First-principles data

r2SCAN run on Sr₂Ir₃PdSi₄ (space group P-4m2, no. 115) finished: Fermi-level density of states g(EF) in the presence of SOC = 0.56 per eV per atom
r2SCAN run on TiCoNi₂ (space group P4/mmm, no. 123) finished: saturation magnetisation μ_0M_s = 0.22 T, spin polarization ratio at the Fermi level = -87 %
r2SCAN run on In₃NpBr₆ (space group P2₁/c, no. 14), 237Np Mössbauer spectrum finished: Np Mössbauer shift δ (w.r.t. NpAl₂) = 29 mm/s
r2SCAN run on Rb₃MoH₇ (space group Fmm2, no. 42) finished: Rb 4p orbital occupancy per atom = 6.0, occupied Rb 4p band center relative to the valence band maximum = -10.99 eV, Mo 4d orbital occupancy per atom = 5.1, occupied Mo 4d band center relative to the valence band maximum = -1.51 eV, H 1s orbital occupancy per atom = 1.3, occupied H 1s band center relative to the valence band maximum = -2.20 eV